Calculated properties

r2SCAN+rVV10 run on 2H-tungsten(IV) sulfide (space group P6₃/mmc, no. 194), Ce-on-W substitution finished: Bader charge of the Ce atom (defect charge -1) = 1.61 e, Bader charge of the Ce atom (defect charge -2) = 1.57 e
r²SCAN run on ferroelectric orthorhombic hafnium(IV) oxide, Ce-on-Hf substitution (remark: this charge state isn't settled) finished: Bader charge of the Ce atom (defect charge +2) = 2.40 e
r2SCAN+rVV10 run on 2H-moly disulfide, Ce-on-Mo substitution (remark: this charge state isn't settled) finished: Bader charge of the Ce atom (defect charge 0) = 1.65 e
r²SCAN run on sinoite (disilicon dinitride oxide), Ce-on-Si substitution (remark: this charge state isn't settled) finished: Bader charge of the Ce atom (defect charge -2) = 1.82 e
r²SCAN run on A-lanthanum sesquioxide, Ce-on-La substitution (remark: may be far off, from a poor partition) finished: Bader charge of the Ce atom (defect charge +1) = 2.35 e, Bader charge of the Ce atom (defect charge 0) = 2.07 e
r²SCAN run on IGZO (ZnInGaO₄) (space group R3m, no. 160), Ce-on-Zn substitution finished: Bader charge of the Ce atom (defect charge +2) = 2.35 e